Computed values

r²SCAN+rVV10//rev-vdW-DF2 gives the reaction cyclo[C(C)CHCHCHCH]* + O* → cyclo[C(C)CCHCHCH]* + OH* on Ru(0001) (remark: not checked against measurements) a ΔE_rxn (species adsorbed separately) of 1.03 eV.
RPBE//rev-vdW-DF2 predicts that the elementary step Zn(C2H5)F* + * → Zn(C2H5)* + F* on Mo(110) (remark: this method puts whole depositions too far uphill) has a ΔE_rxn (species adsorbed separately) of -0.90 eV.
optB88-vdW//rev-vdW-DF2 predicts that the reaction CH3CHCH* → CH3CCH* + H* on Si-terminated hexagonal MoSi2(10-11) (remark: not checked against measurements) has a ΔE_rxn (species adsorbed separately) of -0.19 eV.
optB88-vdW//rev-vdW-DF2 gives the surface dissociation step Ti(NH2)Br2* + * → Ti(NH)Br2* + H* on N/Ti-terminated TiN(100) (remark: this method puts whole depositions too far uphill) a ΔE_rxn (species adsorbed separately) of 0.32 eV.
rev-vdW-DF2//r²SCAN+rVV10 predicts that the reaction O-H* + SiH(NMe2)3 → O-SiH(NMe2)2* + HNMe2 (SiH(NMe2)3 = tris(dimethylamino)silane) at a full inhibitor layer of (dimethylamino)trimethylsilane (bound by SiMe3(NMe2) + H* → SiC3H9* + C2H7N; 2.8 per nm²), less one molecule per cell, on amorphous SiO2 with 4.1×10¹⁴ OH/cm² (1.45 nm² cell) (remark: not checked against measurements; one patch of a glass that a learned potential made; the by-product is still bonded; the slab has a lower form) has a relative energy of the intermediate still holding the byproduct (separated reactants = 0) of 0.12 eV.
r²SCAN+rVV10//rev-vdW-DF2 gives scission of surface-bound RhCl(CO) into surface-bound RhCl and CO on Rh(111) predosed with I to 4.0 atoms/nm² (1.01 nm² cell) (remark: this method puts whole depositions too far uphill; the slab's lower magnetic state isn't used) a ΔE_rxn (species adsorbed separately) of 0.19 eV.
rev-vdW-DF2 gives the reaction Ti(N(CH3)2)2Cl* → Ti(N(CH3)2)2* + Cl* on Si-terminated C54-TiSi2(111) (remark: this method puts whole depositions too far uphill) a ΔE_rxn (species adsorbed separately) of 0.46 eV.
r²SCAN+rVV10//rev-vdW-DF2 predicts that Ir(CO)3* + AlH3Cl* → IrH(CO)3* + AlH2Cl* on Ir(111) (remark: this method puts whole depositions too far uphill; a bond is so stretched that an adsorbate may be little more than its pieces) has a ΔE_rxn (species adsorbed separately) of 0.21 eV.
r²SCAN+rVV10//rev-vdW-DF2 predicts that I loss from cyclo[CH(SiI)CHCHCHCH]* to the surface, giving cyclo[CH(Si)CHCHCHCH]* + I*, on Ni/Si-terminated NiSi(111) (remark: not checked against measurements) has a ΔE_rxn (species adsorbed separately) of -0.77 eV.
rev-vdW-DF2//r²SCAN+rVV10 gives the etch step (*Si)GeCl3 + *Si-Cl → *Si-*Si + GeCl4(g), where the two that stay were already bonded before the step (GeCl4 leaving, with a neighbour's Cl; once the site has reacted with 2 Cl2; Ge in place of the reacting Si atom) on (2×1)-reconstructed Si(100) carrying one Cl on every dimer atom (1.18 nm² cell) (remark: not checked against measurements; includes the strain of a crowded layer) a reaction energy to separated products at the most favorable site found of -0.32 eV and a ΔE to the adsorbed final state, prior to desorption of -0.37 eV.
rev-vdW-DF2//r²SCAN+rVV10 predicts that the etch step *WCl4 + *Cl → WCl5(g) (the W is an adatom, and takes Cl from the terrace) on W(110) with 5.3 Cl per nm² on its terrace (1.13 nm² cell) (remark: not checked against measurements) has a ΔE to the adsorbed final state, prior to desorption of 0.39 eV.
RPBE//rev-vdW-DF2 predicts that the reaction SiH3OC(CH3)(CHC(CH3)(O))* → acac* + SiH3* on Si-terminated MnP-type RhSi(011) (axes b < a < c) (acac: acetylacetonate) (remark: not checked against measurements; a lower, chelated state may have been missed) has a ΔE_rxn (species adsorbed separately) of -0.44 eV.